Computed values

Within r²SCAN+rVV10, V(N) (q = 0) in rhombohedral BN (50-atom cell) is found to have a mean outward NN displacement Δr around the defect of -0.115 Å and a maximum host-atom displacement of 0.115 Å.